Computed values

DFT (r2SCAN) predicts that C2Pa (No. 139) has an ε_2 at 3 eV excluding the intraband (Drude) term of 6.1 and an ε_2 at 5 eV excluding the intraband (Drude) term of 7.6. r²SCAN+U predicts that CeO6U2 (No. 71) has an ε_2 at 0.5 eV excluding the intraband (Drude) term of 7.7, an ε_2 at 0.75 eV excluding the intraband (Drude) term of 1.3, an ε_2 at 1 eV excluding the intraband (Drude) term of 0.93, an ε_2 at 1.25 eV excluding the intraband (Drude) term of 2.0, an ε_2 at 1.5 eV excluding the intraband (Drude) term of 1.5 and an ε_2 at 2 eV excluding the intraband (Drude) term of 0.88. DFT (r2SCAN) gives Al4Ti2Zr (No. 139) an ε_2 at 0.5 eV excluding the intraband (Drude) term of 46, an ε_2 at 0.75 eV excluding the intraband (Drude) term of 31, an ε_2 at 1 eV excluding the intraband (Drude) term of 32, an ε_2 at 1.25 eV excluding the intraband (Drude) term of 24, an ε_2 at 1.5 eV excluding the intraband (Drude) term of 24 and an ε_2 at 2 eV excluding the intraband (Drude) term of 20. DFT (r2SCAN) predicts that NdNi2Al3 (P6/mmm) has an ε_2 at 0.5 eV excluding the intraband (Drude) term of 40, an ε_2 at 0.75 eV excluding the intraband (Drude) term of 18, an ε_2 at 1 eV excluding the intraband (Drude) term of 15, an ε_2 at 1.25 eV excluding the intraband (Drude) term of 14, an ε_2 at 1.5 eV excluding the intraband (Drude) term of 14 and an ε_2 at 2 eV excluding the intraband (Drude) term of 14.